First-principles data

Crystal & System & Theory & Remark & Defect-induced band shift in cation layer 7 with respect to the Fermi level [eV] & Defect-induced band shift in cation layer 8 with respect to the Fermi level [eV] \\
\hline
a shorted capacitor of wurtzite Al0.67Sc0.33N (0001) between Al(111) electrodes & 8 cation planes thick, ordered alloy with zigzag chains of the rarer cation, fcc Al strained to fit the film, abrupt single-domain model, polarized from bottom to top, with one N vacancy in the outermost layer at the top interface, one per 55 Å², neutral cell, planes counted from the interface that the polarization points away from & r²SCAN+rVV10 & not checked against measurements; an electrode reconstructed & -0.20 & -0.13 \\